DFT results

When a freestanding 1.17-nm-thick (100)-oriented thin film of niobium phosphide [I41md] (7 atomic layers, 300 K, current along [010]) is calculated with r2SCAN (remark: not checked against measurements; magnetic here, unlike the bulk, perhaps spuriously; functionals differ widely on its moments), the ballistic conductance per unit width at E − E_F = -0.2 eV is 5.09 G₀/nm, the ballistic conductance per unit width at E − E_F = -0.1 eV is 5.48 G₀/nm, the ballistic conductance per unit width at E − E_F = +0.1 eV is 2.90 G₀/nm and the ballistic conductance per unit width at E − E_F = +0.2 eV is 3.55 G₀/nm.
When a freestanding 3.96-nm-thick (110)-oriented thin film of copper dialuminide [I4/mcm] (37 atomic layers, both faces Al-terminated and cut 1.35 Å above the next Al layer, 300 K, current along [001]) is calculated with RPBE on rescaled r²SCAN geometries (remark: not checked against measurements), the G_ball/W is 44.6 G₀/nm, the Sharvin conductance per unit area is 0.856 ×10¹⁵ S/m², the ballistic conductance per unit area normalised by its bulk value is 0.758 and the electrical conductivity normalized to the bulk value for the same constant relaxation time is 0.634.
When a freestanding 1.05-nm-thick (110)-oriented thin film of ruthenium aluminide [Pm-3m] (5 atomic layers, with 7.9 O atoms/nm² adsorbed in an ordered layer on the top face, 300 K, current along [001]) is calculated with PBEsol on rescaled r²SCAN geometries (remark: not checked against measurements; functionals differ widely on its moments), the ballistic conductance per unit width at E − E_F = -0.2 eV is 18.0 G₀/nm, the ballistic conductance per unit width at E − E_F = -0.1 eV is 17.7 G₀/nm, the ballistic conductance per unit width at E − E_F = +0.1 eV is 14.2 G₀/nm and the ballistic conductance per unit width at E − E_F = +0.2 eV is 13.2 G₀/nm.
We ran r2SCAN on a freestanding 0.18-nm-thick (010)-oriented thin film of titanium monosilicide [Pnma] (1 atomic layer, 300 K, current along [100]) (remark: not checked against measurements; partly reconstructed from the ideal cut; magnetic here, unlike the bulk, perhaps spuriously; functionals differ widely on its moments; gapped, so only thermal carriers conduct and the value is very unsure) and found that its G_ball/W is 0.0618 G₀/nm, its Sharvin conductance per unit area is 0.0264 ×10¹⁵ S/m², its ballistic conductance per unit area normalised by its bulk value is 0.110 and its electrical conductivity normalized to the bulk value for the same constant relaxation time is 0.0474.
We ran r2SCAN on a freestanding 0.41-nm-thick (11-20)-oriented thin film of osmium [P63/mmc] (3 atomic layers, 300 K, current along [1-100]) (remark: not checked against measurements; magnetic here, unlike the bulk, perhaps spuriously; functionals differ widely on its moments; another spin state competes) and found that its G_ball/W is 3.33 G₀/nm, its Sharvin conductance per unit area is 0.628 ×10¹⁵ S/m², its ballistic conductance per unit area normalised by its bulk value is 0.559, its electrical conductivity normalized to the bulk value for the same constant relaxation time is 0.299 and its relative contribution of the higher-conductance spin channel to the ballistic conductance is 50 %.
We ran r2SCAN on a freestanding 1.29-nm-thick (100)-oriented thin film of nickel monoaluminide [Pm-3m] (9 atomic layers, both faces Al-terminated, with 6.1 Cl atoms/nm² adsorbed in an ordered layer on the top face, 300 K, current along [010]) (remark: not checked against measurements) and found that its G_ball/W is 14.2 G₀/nm, its Sharvin conductance per unit area is 0.852 ×10¹⁵ S/m², its ballistic conductance per unit area normalised by its bulk value is 0.862, its electrical conductivity normalized to the bulk value for the same constant relaxation time is 0.757 and its G_bal/G_bal,clean along the same crystal direction is 0.920.
When a freestanding 1.72-nm-thick (110)-oriented thin film of PtAl [P213] (30 atomic layers, both faces Al-terminated and cut 0.65 Å above the next Al/Pt layer, 300 K, current along [1-10]) is calculated with RPBE on rescaled r²SCAN geometries (remark: not checked against measurements), the ballistic conductance per unit width at E − E_F = -0.2 eV is 7.21 G₀/nm, the ballistic conductance per unit width at E − E_F = -0.1 eV is 7.83 G₀/nm, the ballistic conductance per unit width at E − E_F = +0.1 eV is 8.35 G₀/nm and the ballistic conductance per unit width at E − E_F = +0.2 eV is 7.16 G₀/nm.
We ran PBEsol on rescaled r²SCAN geometries on a freestanding 0.42-nm-thick (100)-oriented thin film of titanium nitride [Fm-3m] (2 atomic layers, 300 K, current along [011]) (remark: not checked against measurements) and found that its G_ball/W is 7.47 G₀/nm, its Sharvin conductance per unit area is 1.38 ×10¹⁵ S/m², its ballistic conductance per unit area normalised by its bulk value is 1.08 and its electrical conductivity normalized to the bulk value for the same constant relaxation time is 0.919.
When a freestanding 0.38-nm-thick (110)-oriented thin film of nickel disilicide [Fm-3m] (2 atomic layers, 300 K, current along [001]) is calculated with PBEsol on rescaled r²SCAN geometries (remark: not checked against measurements), the ballistic conductance per unit width at E − E_F = -0.2 eV is 3.11 G₀/nm, the ballistic conductance per unit width at E − E_F = -0.1 eV is 3.06 G₀/nm, the ballistic conductance per unit width at E − E_F = +0.1 eV is 4.17 G₀/nm and the ballistic conductance per unit width at E − E_F = +0.2 eV is 4.74 G₀/nm.
When a freestanding 0.92-nm-thick (111)-oriented thin film of aluminum [Fm-3m] (4 atomic layers, 300 K, current along [1-21]) is calculated with r2SCAN (remark: not checked against measurements), the G_ball/W is 16.3 G₀/nm, the Sharvin conductance per unit area is 1.37 ×10¹⁵ S/m², the ballistic conductance per unit area normalised by its bulk value is 0.964 and the electrical conductivity normalized to the bulk value for the same constant relaxation time is 0.794.
We ran RPBE on rescaled r²SCAN geometries on a freestanding 3.07-nm-thick (111)-oriented thin film of cobalt disilicide [Fm-3m] (30 atomic layers, both faces Si-terminated and cut 0.77 Å above the next Co layer, 300 K, current along [1-21]) (remark: not checked against measurements) and found that its G_ball/W is 29.6 G₀/nm, its Sharvin conductance per unit area is 0.739 ×10¹⁵ S/m², its ballistic conductance per unit area normalised by its bulk value is 0.926 and its electrical conductivity normalized to the bulk value for the same constant relaxation time is 0.769.
We ran PBEsol + non-self-consistent spin-orbit coupling on rescaled r²SCAN geometries on a freestanding 2.41-nm-thick (0001)-oriented thin film of tungsten carbide [P-6m2] (17 atomic layers, both faces W-terminated, 300 K, current along [1-100]) (remark: not checked against measurements) and found that its G_ball/W is 10.8 G₀/nm, its Sharvin conductance per unit area is 0.347 ×10¹⁵ S/m², its ballistic conductance per unit area normalised by its bulk value is 1.17 and its electrical conductivity normalized to the bulk value for the same constant relaxation time is 1.14.